Calculated properties

CaF2 (Pnma) | r2SCAN | mean clamped-ion dielectric constant: 2.330 | isotropically averaged refractive index n(λ → ∞): 1.526 [measured: CaF2 (fluorite, Fm-3m): electronic permittivity = 2.06 (above 10^12 Hz); CaF2 (fluorspar, Fm-3m): refractive index = 1.434 (at 589 nm)]
HfTiWCu (#44) | HSE06 | calculated bandgap: 0.00 eV
VMoN2 (#58), with the lattice vectors of NbMoN2 | HSE06 | calculated bandgap: 0.00 eV
ZrVI6 (#162), at a pressure of 2 GPa | PET-OMat-S+D3(BJ) (machine-learned potential) (remark: not the ground state; without LO-TO splitting) | ω_max(Γ): 231 cm-1
Zr2TiAu (#123), (100) plane strained biaxially by -0.8% | r2SCAN | calculated bandgap: 0.00 eV
Ta3Al2Si4 (#5) | TM (remark: doubtful: it includes the strain energy of another functional's geometry) | enthalpy of formation: -0.53 eV per atom
NaAuBaSe2 (P2/c), on the lattice of NaAuPbSe2 | PBEsol (remark: without LO-TO splitting) | ω_max(Γ): 247 cm-1
NaK3ZrSe4 (#215) | PET-OMat-S+D3(BJ) (machine-learned potential) (remark: without LO-TO splitting) | ω_max(Γ): 258 cm-1
Ba3CaTe4 (#65) | PBEsol | bulk elastic modulus: 34 GPa
Be3ZnS3Se (R3m) | PBEsol | volume: 16.1 Å³/atom
Cd4SSe2Te (I-4) | Stillinger-Weber (force field) | bulk elastic modulus: 52 GPa
MgGeN2 (#166), (10-10) plane strained biaxially by -1.5% | PBEsol (remark: without LO-TO splitting) | ω_max(Γ): 689 cm-1
NaKTl2Br4 (#65) | r2SCAN | calculated bandgap: 2.65 eV
Hf3Ti3Mo2Ga4 (#12) | PBEsol | volume: 16.6 Å³/atom
MgCdPt2In2 (#115), (001) plane strained biaxially by -2% | HSEsol | volume: 20.8 Å³/atom
Pb2FeNbO6 (Fm-3m) | revTPSS (remark: not the ground state) | total magnetic moment per atom: 0.50 μB per atom
Ag2ZnTiS2Te2 (Fmm2) | r2SCAN | volume: 25.9 Å³/atom
ZrO2 (P42/nmc) | r2SCAN | εs: 55.9 [measured: static permittivity = 26 (tetragonal, ceramic, 298 K, at 100 kHz)]
AuAl (#187) | r2SCAN+rVV10 | mean density of states in a window of roughly ±0.2 eV centred on EF: 0.282 states/eV per atom | Fermi-surface average of vF: 11.70 10⁵ m/s
TiNbO4 (#119) | AM05 | total magnetic moment per atom: 0.10 μB per atom
NbGa (#63) | r2SCAN+rVV10 | mean density of states in a window of roughly ±0.2 eV centred on EF: 0.245 states/eV per atom | Fermi-surface average of vF: 4.646 10⁵ m/s
Rh2Ni3 (#71) | SevenNet-l3i5 (machine-learned potential) | volume: 12.4 Å³/atom
WTiNb2C4 (Pmm2), on the lattice of WTiMo2C4 | MS2 | mean density of states in a window of roughly ±0.2 eV centred on EF: 0.520 states/eV per atom
NbAg2Au (#139) | PBEsol | calculated bandgap: 0.00 eV
NbRhPtPd (I-4m2), on the lattice of NbRhPtCu | PBEsol | ρλ figure of merit for basal-plane transport: 13.75 10⁻¹⁶ Ω m² | (ρλ)_c: 9.396 10⁻¹⁶ Ω m²
Rh5Pb3 (#65) | PBEsol | bulk elastic modulus: 172 GPa
BeZn3S4 (#215) | PBEsol+D3(BJ) | εs: 8.4
ScYSe3 (P21/m) | r2SCAN50 | calculated bandgap: 4.31 eV
VNbC2 (#141), with the lattice vectors of TaNbC2 | BEEF-vdW | mean density of states in a window of roughly ±0.2 eV centred on EF: 0.628 states/eV per atom
YInSi2O7 (#5) | PBEsol | polycrystalline shear wave velocity: 3.604 km s⁻¹ | Debye temperature ΘD from the average sound velocity: 518.8 K
K4Cu4SeS3 (#44), (010) plane strained biaxially by -2.4% | N12 | energy relative to the unstrained structure: 13.46 meV per atom | average in-plane stress (tensile positive): -4.029 GPa
W4SiC2P (#187) | PBEsol | enthalpy of formation: -0.01 eV per atom